Bi on Ir's site in amorphous Ir45Ta55, mean over sites by r2SCAN meta-GGA (remark: a learned potential made the glass) -> QB(Bi) -0.12 e, volume assigned to bismuth by Bader partitioning of the charge density 20.0 Å3, magnetic moment of Bi 0 μ_B, first-neighbour distance of the Bi atom 2.67 Å
Bi-for-W substitution in amorphous WSi2, mean across local environments, one per site by r2SCAN meta-GGA (remark: a learned potential made the glass) -> QB(Bi) 0.17 e, volume assigned to bismuth by Bader partitioning of the charge density 21.0 Å3, magnetic moment of Bi 0 μ_B, first-neighbour distance of the Bi atom 2.68 Å
trigonal Ni2Al3 in P-3m1, trigonal, Bi replacing Al, energetically preferred site among the inequivalent ones by r2SCAN meta-GGA -> net Bader charge of bismuth -0.29 e, local magnetic moment on Bi 0 μ_B, Ω_rel 10.9 Å3, nearest Bi–Ni separation 2.49 Å, nearest Bi–Al separation 2.85 Å